First-principles data

orthorhombic LaMg$_{2}$Pd (001) surface [Cmcm] by r2SCAN+rVV10 -> work function 3.4 eV
tetragonal Au$_{2}$SrTh$_{3}$ (110) surface [P4/mmm] by r²SCAN -> work function 3.2 eV
cubic AlBePt$_{2}$ (110) surface [Fm$\bar{3}$m] by r²SCAN -> work function 5.1 eV
orthorhombic NbSbSn (010) surface [Fmmm] by r2SCAN+rVV10 -> work function 4.8 eV
tetragonal Mg$_{4}$PdPt$_{4}$ (110) surface [I4/mmm] by r²SCAN -> work function 4.2 eV
orthorhombic BaGa$_{2}$Ni (111) surface [Cmcm], no spin by r²SCAN -> work function 2.9 eV
monoclinic BaGeLiPd (10$\bar{1}$) surface [P2$_{1}$/m] by PBE -> work function 2.3 eV
rhombohedral B$_{3}$GaMg (0001) surface [R$\bar{3}$m] by r²SCAN -> work function 5.0 eV